First-principles data

HSE06 gives rhombohedral Sb2Se2Te (R3m, rhombohedral) a computed widest gap near the Fermi level of 0.609 eV and a computed gap between filled and empty levels of 0.609 eV.
r2SCAN+D4 gives monoclinic Ga4BNP4 (Cm, monoclinic) a computed widest gap near the Fermi level of 0.737 eV and a computed gap between filled and empty levels of 0.737 eV.
HSE06 gives K on the Cs site in triclinic CsSnTe2S (P-1, triclinic) (12.5% K) a computed widest gap near the Fermi level of 1.565 eV and a computed gap between filled and empty levels of 1.565 eV.
r2SCAN+D3(BJ)-ATM predicts that a neutral F interstitial in KH3Cu2P2O8F2 (C2/m) (36-atom cell) has a computed widest gap near the Fermi level of 2.650 eV and a computed gap between filled and empty levels of 0.000 eV.